First-principles data

LDA gives the (10-10) surface of Zr3Pt2AuAl3 [P-62m] (11.8 Å film) (remark: doubtful: it includes the strain energy of another functional's geometry) a γ_surf of 2.38 J m⁻². HSE06 gives the (110) surface of Ta2VFe [Fm-3m] (4.3 Å film) (remark: doubtful: it includes the strain energy of another functional's geometry) a γ_surf of 2.75 J m⁻². PBEsol gives the NbMo8 (110) surface [I4/mmm] (6.7 Å film) a γ_surf of 3.24 J m⁻². PBEsol predicts that the In4AlP2Sb3 (010) surface [Cm] (4.4 Å film) has a γ_surf of 0.44 J m⁻².